Computed values

At the r²SCAN level, orthorhombic PtAu intermetallic [Cmmm] shows an average QTAIM charge of Pt of -0.06 e and an average QTAIM charge of Au of 0.06 e.
At the r2SCAN+U level, orthorhombic Sr2YMn2AlO7 [Ima2] shows a number of 2p electrons per oxygen atom in filled states of 5.2 and a DOS-weighted average of E − E_VBM over occupied O 2p states of -4.15 eV.
At the r²SCAN level, Ti8In4BN3 [P-3m1] shows a Ti 3d partial density of states at the Fermi level per eV per Ti atom of 1.02, an In 5s partial density of states at the Fermi level per eV per In atom of 0.023, an In 5p partial density of states at the Fermi level per eV per In atom of 0.15, a B 2p partial density of states at the Fermi level per eV per B atom of 0.076 and a N 2p partial density of states at the Fermi level per eV per N atom of 0.028.
According to r2SCAN+rVV10, rhombohedral (O2)PtF6 [R-3] has a Pt-projected spin moment magnitude from a calculation with spin-orbit coupling of 0.35 μ_B, an O-projected spin moment magnitude from a calculation with spin-orbit coupling of 0.40 μ_B and a total spin moment (SOC included) of 0.43 μB per formula unit.
According to r²SCAN, rhombohedral Mg4NiAu2 intermetallic [R-3m] has a minimum Mg–Au interatomic distance of 2.69 Å and a minimum Mg–Ni interatomic distance of 2.75 Å.
According to r²SCAN, orthorhombic Sc2CuSi3 (scandium copper silicide) [Fmmm] has an Im ε_inter at ħω = 0.5 eV of 43, an Im ε_inter at ħω = 0.75 eV of 19, an Im ε_inter at ħω = 1 eV of 20, an Im ε_inter at ħω = 1.25 eV of 23, an Im ε_inter at ħω = 1.5 eV of 22 and an Im ε_inter at ħω = 2 eV of 27.
At the r2SCAN shifted to the HSE06 gap level, monoclinic Ca3ThPu2N6 (calcium thorium plutonium nitride) [C2/m] shows a refractive index at 37° from [001] at a wavelength of 589 nm of 2.35, a real part of the refractive index at 589 nm with the electric field 24° off the a axis of 2.66 and a refractive index at 589 nm for light polarized along b of 3.23.
At the r2SCAN+U level, trigonal Sr3Fe2ZrO9 (strontium iron zirconium oxide) [P-3m1] shows a net magnetization of 0.53 μB per atom.